Calculated properties

r²SCAN gives CNNbZr (P4/mmm, no. 123) a lattice constant a of 3.236 Å, a lattice constant c of 4.498 Å, a density of 7.408 g/cm³ and a mean distance to the nearest neighbour of 2.249 Å.
HSE06@PBE predicts that Al$_{2}$As$_{2}$GaP (P3m1, no. 156) has a computed band gap of 2.00 eV.
r²SCAN predicts that Ca$_{3}$CdCu$_{2}$O$_{6}$ (P2/m, no. 10) has a volume of 12.5 Å³ per atom.
r²SCAN gives Cd$_{2}$Mg$_{3}$S$_{3}$Se$_{3}$Zn (Cm, no. 8) (uniaxial strain ∥ [010]: -1.5%) a mean electron mass of 0.20 electron masses.
PET-OMat-S (machine-learned potential) gives N$_{3}$Nb$_{2}$Ti (P2/m, no. 10) a bulk modulus of 270 GPa.
SevenNet-l3i5 (machine-learned potential) gives Pb$_{4}$S$_{3}$SnTe$_{2}$ (I4mm, no. 107) (+3% equibiaxial strain in (001)) an energy relative to the unstrained cell of 16.84 meV/atom and a mean in-plane stress, positive in tension of 2.804 GPa.
SevenNet-0 (machine-learned potential) predicts that CdHgS$_{3}$Zn (P3m1, no. 156) (-1.2% equibiaxial strain in (0001)) has an energy relative to the unstrained cell of 2.066 meV/atom and a mean in-plane stress, positive in tension of -1.141 GPa.
HSE06@PBE gives AlLiO$_{6}$Sn$_{2}$ (R3, no. 146) (-1.2% equibiaxial strain in (0001)) a computed band gap of 4.36 eV.
WC gives CuGaCd (Pmmm) (-2.25% biaxial strain in the (001) plane, other dimensions held) a density of states within about 0.2 eV of the Fermi level of 0.293 states/eV per atom and a mean Fermi velocity of 10.89 10⁵ m/s.
PBE gives BrKNi$_{2}$P (I4mm, no. 107) (P = 1 GPa) a density of states within about 0.2 eV of the Fermi level of 0.701 states/eV per atom.
PBE predicts that B1 barium sulphide has a hole mass (harmonic mean over directions) of 0.591 m_e.
PBEsol predicts that Co$_{2}$FeMn (Imm2, no. 44) (-2.4% equibiaxial strain in (001)) has a net moment of 2.06 μB per atom.